With DFT-PBEsol, we obtain for Mn substituting for Si at the Σ9 (221)[1-10] symmetric tilt grain boundary in fluorite CoSi2 (area per solute atom of 1.27 nm²) (remark: not checked against measurements; the solute relaxes over 1 Å off that site) a solute binding energy at the most stable site relative to a substitutional site in bulk CoSi2, negative if bound of -1.15 eV.